Calculated properties

PBEsol gives GeO4Si (Cc, no. 9) (ε_biax = +1.6% in the (001) plane, all other strains zero) a theoretical Eg of 4.56 eV.

LDA predicts that TiCu2 (P6/mmm) has an average volume per atom of 12.4 Å³/atom.